DFT results

Within r2SCAN+rVV10, CeAg₃Br₈ (R3̄m) is found to have a m(Ag) of 0.12 μ_B.

Within HSE, SrNbAsO6 (P312) is found to have a computed minimum direct energy gap of 4.04 eV and a computed band-gap energy (incl. SOC) of 4.01 eV.

KNa3Ag2As2 (Pm) was studied in r²SCAN, where its V/N equals 24.7 Å3/atom.

Within r²SCAN, Ni9In2Sn (P4/mmm) is found to have a computed band-gap energy (incl. SOC) of 0.00 eV.

Within r2SCAN+U, BiMnRhO₆ (P4₂nm) is found to have a density of 7.52 g cm⁻³.

Within r2SCAN+rVV10, TaOBrCl₂ (C2/m) is found to have an E(VB) − E(VB−1) of 0.00 eV.

Within r²SCAN, Ca₂Ir₃PdSi₄ (P4̄m2) is found to have a computed band-gap energy (incl. SOC) of 0.00 eV.

Within r²SCAN, Ti8InBi2 (C2/m) is found to have a mean Ti Bader volume of 15.5 Å^3, a mean In Bader volume of 26.0 Å^3 and a mean Bi Bader volume of 29.9 Å^3.

Within r²SCAN, Ba3Ca2Au2 (C2/m) is found to have a single-crystal elastic constant C46 of -0.9 GPa.

Within r2SCAN+U, Tl₂PbCuF₆ (P1̄) is found to have a mean Tl Bader volume of 28.0 Å^3, a mean Pb Bader volume of 20.5 Å^3, a mean Cu Bader volume of 9.1 Å^3 and a mean F Bader volume of 14.3 Å^3.

Within r²SCAN, Ca3MgRh (C2/m) is found to have a single-crystal elastic constant C46 of -1.1 GPa.

Within r²SCAN, AgAu₅ (P6̄2m) is found to have a minimum Ag–Au interatomic distance of 2.89 Å and an Au–Au nearest-neighbor distance of 2.89 Å.